{"formula": "P on Si's site near the interface of SiO2 on Si(001) (model 3)", "case": "d = 1.5 Å from interface 2 into a-SiO₂, local coordination 4 × O", "xc": "HSE06", "remark": "one site in one model; shallow levels aren't counted", "charge state of lowest formation energy over the whole Si band gap [e]": 1}
{"formula": "V_O near the interfaces of a HfO₂/SiO₂ bilayer on Si(001)", "case": "1.7 Å on the a-SiO₂ side of interface 3, the second one between SiO₂ and HfO₂, site bonded to 2 Si atoms", "xc": "r²SCAN", "remark": "one site in one model; shallow levels aren't counted", "charge state of lowest formation energy over the whole Si band gap [e]": 0.00}